DFT results

ZnSnP4O12 (space group P21/c), no spin; r2SCAN; density: 3.48 g/cm³; cohesive energy: 5.02 eV/atom
BaCa6O(PO4)4 (space group R-3m); r2SCAN; density: 3.54 g/cm³; energy above competing phases: -22 meV/atom; cohesive energy: 5.88 eV/atom
SmPd2Si (space group Pnma); r2SCAN; density: 8.99 g/cm³; energy above competing phases: -15 meV/atom; states at Fermi level: 0.39 per eV per atom
sodium indate (space group R-3m); r2SCAN+rVV10; density: 5.77 g/cm³; energy above competing phases: -182 meV/atom; cohesive energy: 4.30 eV/atom
Ba4YCuW2O12 (space group R-3m); r2SCAN; density: 7.27 g/cm³; energy above competing phases: 33 meV/atom; cohesive energy: 6.18 eV/atom
ScSbO4 (space group Cmmm); r2SCAN; density: 5.38 g/cm³; energy above competing phases: -83 meV/atom; cohesive energy: 5.54 eV/atom
ErPtAs (space group P63/mmc); r2SCAN; density: 12.33 g/cm³; energy above competing phases: 12 meV/atom; states at Fermi level: 0.21 per eV per atom
PdGa5 (space group I4/mcm); PBEsol; density: 7.46 g/cm³; energy above competing phases: -16 meV/atom; states at Fermi level: 0.24 per eV per atom